First-principles data

SO$_{2}$ [#41], +2% strain along [010], no Poisson relaxation
functional: PBEsol+D3(BJ)
electron effective mass: 1.91 m_e

SrNiS$_{2}$O [#63]
functional: HISS+SOC
remark: doubtful: it relaxed to a cell whose proportions differ from the given one's by over 8%
V/N: 17.8 Å^3/atom

FeCoMn [#62], +2% strain along [010], no Poisson relaxation
functional: MACE-MPA-0 (machine-learned potential)
strain energy: 3.820 meV per atom
uniaxial stress (tension positive): 5.379 GPa

La$_{2}$Cu$_{6}$In [#164]
functional: r²SCAN
E$_{form}$: -0.17 eV per atom

ScAgLi2 [Fm-3m], on the lattice of ScAgZn2
functional: r²SCAN
D(E) averaged from about 0.2 eV below to about 0.2 eV above E$_{F}$: 1.239 states/eV per atom
mean magnitude of the group velocity on the Fermi surface: 2.736 10⁵ m/s

TaMnAu6 [C2/m]
functional: r²SCAN
V/N: 17.1 Å^3/atom

Zr$_{4}$NbC$_{4}$ [#87]
functional: HSE
E$_{form}$: -0.88 eV per atom

Ba$_{2}$PtCuSb$_{2}$ [#187]
functional: DFT-LDA
remark: doubtful: it includes the strain energy of another functional's geometry
E$_{form}$: -0.82 eV per atom

SrZrTi$_{2}$O$_{7}$ [#5]
functional: HSE
electron effective mass: 1.74 m_e

C5FeO5 [C2/c], at 2 GPa
functional: rVV10
remark: doubtful: two programs disagree under rVV10
electron effective mass: 4.40 m_e

NbMnRhAl [F-43m]
functional: r²SCAN
bulk modulus: 223 GPa

TaNb$_{2}$WSe$_{8}$ [#25]
functional: rVV10
D(E) averaged from about 0.4 eV below to about 0.4 eV above E$_{F}$: 0.611 states/eV per atom
arithmetic mean of the Voigt and Reuss shear moduli: 22.88 GPa
Hill-averaged Young's modulus: 58.98 GPa
VRH Poisson's ratio: 0.289